compound, symmetry, theory, result
Mn₂O(AsO₄), C2/c, r2SCAN, density 4.47 g/cm³; energy above competing phases 49 meV/atom; cohesive energy 4.69 eV/atom
K₂FeF₆, I4/mmm, PBE, density 2.77 g/cm³; cohesive energy 3.95 eV/atom